| Crystal | Case | Theory | Remark | E_seg relative to a substitutional site in bulk Rh (negative if bound) [eV] |
|---|---|---|---|---|
| Ta at the Σ11 (113)[1-10] symmetric tilt grain boundary of fcc Rh | substituting for Rh 2.3 Å from the boundary plane, one solute atom per 0.84 nm² | r2SCAN | this method missed its lab check | 0.01 |